With GW (G₀W₀@HSE06), we obtain for Cs2BaSrTe2F2 (P4mm, No. 99) (at 6 GPa) a theoretical band gap of 2.58 eV.
With HSE, we obtain for triclinic Mg2V2O7 (-1.5% biaxial strain in the (001) plane) a theoretical band gap of 4.66 eV.
Calculations on Ta8Re (I4/mmm) with SevenNet-l3i5 (machine-learned potential) yield a volume of 17.9 Å³ per atom.
Calculations on MnGe4Se5 (I4, No. 79) with N12 (remark: not the ground state; without LO-TO splitting) yield a highest zone-center phonon of 162 cm⁻¹.
Calculations on PbGe2Cl6 (C2/m, No. 12) (-3% uniaxial strain along [100], other dimensions held) with LMBJ yield a theoretical smallest direct gap of 3.992 eV.
Calculations on LaPt4Ag (F-43m) with OFR2 yield a volume of 18.2 Å³ per atom.
Calculations on Y6N5F (C2/m, No. 12) (-1% biaxial strain in the (001) plane) with r²SCAN yield a longest distance from N to its first shell of neighbours of 2.462 Å and a strain normal to the (001) plane of 0.553 %.
With r²SCAN, we obtain for La2Au4Zn2AlGa (C222, No. 21) (remark: doubtful: the k-mesh, or the interpolation on it, may be too coarse) a density of states within about 0.2 eV of the Fermi level of 0.605 states/eV per atom.
With GGA-PBEsol, we obtain for Ru3Co2Si5 (R-3m, No. 166) a density of states within about 0.2 eV of the Fermi level of 0.514 states/eV per atom, a spin polarisation near the Fermi level of 41.51 % and a largest spin moment on one atom of 0.602 μB.
Calculations on Sn4Mg2S3Se3 (C2/m, No. 12) (at 6 GPa) with GGA-PBEsol yield a density of states within about 0.4 eV of the Fermi level of 0.082 states/eV per atom.
With PBE+U, we obtain for Na6CrNi5O12 (P-1) a magnetic moment of 0.33 μB per atom.
Calculations on CuIn2PSe2 (I-4m2, No. 119) with SevenNet-0 (machine-learned potential) yield a bulk modulus of 53 GPa.